{"compound": "a-HfO₂/a-InGaZnO₄ stack", "system": "added F atom (bonded to 1 Ga at 1.88 Å and 1 In at 2.27 Å with an angle of 128°; 2.6 Å into the amorphous InGaZnO4 from the interface) at an O vacancy with added F (charge +1; 2.6 Å into the amorphous InGaZnO4 from the interface) in a stack", "method": "HSE06 ΔSCF", "remark": "atoms' shifts narrowly missed their lab check; one small model of the interface; includes a wider rearrangement of the stack", "core-level F 1s binding energy (from the valence band maximum of amorphous InGaZnO4, calibrated to one measured line) [eV]": 683.14}
{"compound": "Ta₂N", "space_group": "P3̄m1, no. 164", "system": "random distribution of Si on the Ta sublattice, 6.1 per 100 lattice sites, or 9% of the Ta sites, atoms at rest, averaged over directions", "method": "r2SCAN + Kubo-Greenwood on PBEsol geometries", "remark": "not checked against measurements; many defects may have changed form on relaxing; a cell changed shape, which a film might not allow", "residual resistivity [μΩ cm]": 64.5, "residual resistivity per defect concentration [μΩ cm per % of sites]": 11}
{"compound": "a-SiO₂ surface at a coverage of 4.1 OH/nm²", "system": "band of the bend of OH bonded to Si (mixed with the Si-O stretch of OH bonded to Si; motion of the slab's own bonds; the 4th highest in wavenumber of 4 such; 3 modes per cell), 1.5 nm² cell", "method": "HSE06-D3(BJ)", "remark": "such values missed their lab check in r2SCAN+rVV10; one small patch, and a learned potential made the glass; less sure, as it couples to atoms that were held", "harmonic wavenumber (intensity-weighted mean) [cm-1]": 859}
{"compound": "reaction TaOCl₃(g) + e⁻ → TaCl₃⁺(g) + O⁻(g) + e⁻", "method": "B2GP-PLYP-D3(BJ)//ωB97X-D3(BJ)", "remark": "not checked against measurements", "thermochemical threshold energy at 0 K [eV]": 14.45}
{"compound": "Y-doped CaTiO₃ perovskite with 1 Y on Ti sites and 1 interstitial hydrogen per 8 f.u.", "system": "lowest arrangement found, stress-free, space group P1, pseudocubic axes a ≤ b ≤ c", "method": "r2SCAN+rVV10", "remark": "not checked against measurements", "lattice constant a [Å]": 3.843, "lattice constant b [Å]": 3.877, "lattice constant c [Å]": 3.895, "volume per formula unit [Å³]": 57.99, "mean bond angle at the anions that join octahedra [degrees]": 150.3, "largest deviation of a cell angle from 90° [degrees]": 1.7}
{"compound": "gaseous Nb(NH2)2", "system": "name: diamidoniobium", "method": "ωB97M-V//ωB97X-D3(BJ)", "remark": "the doublet is spin-contaminated, so the true gap may differ much", "electronic energy of the doublet relative to the quartet [eV]": 0.31}
{"compound": "pristine anatase TiO₂(001)", "system": "etch step CHF3(g) → CF2 (near the surface, with no covalent bond to it) + F (on 1 Ti) + H (on 1 O) (CHF3 breaking its C-F bond), 1.28 nm² cell", "method": "ωB97M-V//r2SCAN+rVV10", "remark": "not checked against measurements; a higher saddle may lie on the way; the saddle covers only a later part of the step", "activation barrier (from the adsorbed state) [eV]": 0.80, "transition-state energy (relative to the separated reactants) [eV]": 0.18, "overall barrier (largest rise from any state to a later one) [eV]": 0.80}
{"compound": "thermal ALD of NiSi on Ni/Si-terminated NiSi(111) from NiCp(NO), then SiH4", "system": "doses: 10 Pa for 2 s then 100 Pa for 10 s, with 5 s purges", "method": "a mean-field microkinetic model on r2SCAN+rVV10//rev-vdW-DF2 (worse than guessing on published processes)", "remark": "this model missed its lab check; the model has no sink for the precursor's carbon, so any that stays limits growth; saturation is unsure, as dense layers rebuild the surface; no growth of NiSi, with solid Si3N4 favoured; that may be false, as this functional puts deposition too far uphill; not yet steady", "net Ni growth per cycle (200 °C) [atoms/nm²]": 0.00, "net Si growth per cycle (200 °C) [atoms/nm²]": 0.035, "net Ni growth per cycle (300 °C) [atoms/nm²]": 0.011, "net Si growth per cycle (300 °C) [atoms/nm²]": 0.023}
{"compound": "free pair of neutral chromium and xenon atoms", "system": "lowest electronic state found, relative to the separate atoms", "method": "scalar-relativistic Hartree-Fock", "remark": "not checked against measurements", "interaction energy (0.7 Å apart) [eV]": 664.4, "interaction energy (0.8 Å apart) [eV]": 422.9, "interaction energy (0.9 Å apart) [eV]": 280.4, "interaction energy (1 Å apart) [eV]": 187.4, "interaction energy (1.1 Å apart) [eV]": 125.5, "interaction energy (1.2 Å apart) [eV]": 85.52}
{"compound": "MgO", "space_group": "Fm-3m", "system": "B on Mg's site next to a vacancy of Mg, in its lowest form at each charge", "method": "HSEsol", "remark": "the supercell may bias an open shell's anisotropy; not checked against measurements", "lowest principal value of the elastic dipole (positive if it expands the crystal) (charge 0) [eV]": -3.2, "middle principal value of the elastic dipole (positive if it expands the crystal) (charge 0) [eV]": 0.0, "highest principal value of the elastic dipole (positive if it expands the crystal) (charge 0) [eV]": 5.8}
{"compound": "InP (F-43m) at a substitutional Si doping level of 7.3×10²⁰ cm⁻³ (P-site dopant fraction x = 3.7%)", "system": "periodic array of neutral dopants, at the undoped r2SCAN+rVV10 lattice, no spin-orbit coupling", "method": "r2SCAN", "remark": "not checked against measurements", "shift on doping of the lowest level into which the valence band edge splits [eV]": -0.379, "spectral weight of the lowest level into which the valence band edge splits [%]": 18, "shift on doping of the second-lowest level into which the valence band edge splits [eV]": 0.195, "spectral weight of the second-lowest level into which the valence band edge splits [%]": 81}
{"compound": "gaseous Co(CO)2(NO)(NH3)", "system": "name: amminedicarbonyl(nitrosyl)cobalt", "method": "r2SCAN-D4//ωB97X-D3(BJ)", "remark": "not checked against measurements", "vertical ionization energy [eV]": 7.55, "adiabatic ionization energy [eV]": 7.39}